Simulation summary

monoclinic FeF6 (C2/c, No. 15) | r²SCAN+U+rVV10 | ⟨q_Bader⟩(Fe) 2.22 e | ⟨q_Bader⟩(F) -0.37 e
Ti4O5 (I4/m) | r²SCAN+U | ⟨q_Bader⟩(Ti) 1.79 e | ⟨q_Bader⟩(O) -1.43 e
BaLa2CuS4 (Cmcm) | r²SCAN+rVV10 | ⟨q_Bader⟩(Ba) 1.47 e | ⟨q_Bader⟩(La) 1.73 e | ⟨q_Bader⟩(Cu) 0.42 e | ⟨q_Bader⟩(S) -1.34 e
hexagonal Mo4ZnGaC2 (P-6m2, No. 187) | r²SCAN | ⟨q_Bader⟩(Mo) 0.83 e | ⟨q_Bader⟩(Zn) -0.17 e | ⟨q_Bader⟩(Ga) -0.23 e | ⟨q_Bader⟩(C) -1.47 e
Ba2AgAl2 (C2/c) | r²SCAN | ⟨q_Bader⟩(Ba) 1.08 e | ⟨q_Bader⟩(Ag) -1.56 e | ⟨q_Bader⟩(Al) -0.30 e
monoclinic Pu2HBr3 (C2/m, No. 12) | r²SCAN+U | ⟨q_Bader⟩(Pu) 1.45 e | ⟨q_Bader⟩(H) -0.74 e | ⟨q_Bader⟩(Br) -0.72 e
tetragonal Li2RaSe2 (I4/mmm, No. 139) | r²SCAN | ⟨q_Bader⟩(Li) 0.87 e | ⟨q_Bader⟩(Ra) 1.49 e | ⟨q_Bader⟩(Se) -1.62 e
triclinic C15H16N2 (P-1, No. 2) | r²SCAN+rVV10 | ⟨q_Bader⟩(C) 0.11 e | ⟨q_Bader⟩(H) 0.07 e | ⟨q_Bader⟩(N) -1.36 e
monoclinic NaNd2OsO6 (P2_1/c, No. 14) | r²SCAN | ⟨q_Bader⟩(Na) 0.86 e | ⟨q_Bader⟩(Nd) 2.22 e | ⟨q_Bader⟩(Os) 2.29 e | ⟨q_Bader⟩(O) -1.26 e
orthorhombic Cs2AuNbS4 (Fddd, No. 70) | r²SCAN+rVV10 | ⟨q_Bader⟩(Cs) 0.83 e | ⟨q_Bader⟩(Au) 0.00 e | ⟨q_Bader⟩(Nb) 1.87 e | ⟨q_Bader⟩(S) -0.88 e
tetragonal ThRh2Cd (P4/mmm, No. 123) | r²SCAN | ⟨q_Bader⟩(Th) 1.62 e | ⟨q_Bader⟩(Rh) -0.86 e | ⟨q_Bader⟩(Cd) 0.10 e
orthorhombic ScZrPd2 (Cmcm, No. 63) | r²SCAN | ⟨q_Bader⟩(Sc) 1.59 e | ⟨q_Bader⟩(Zr) 1.60 e | ⟨q_Bader⟩(Pd) -1.60 e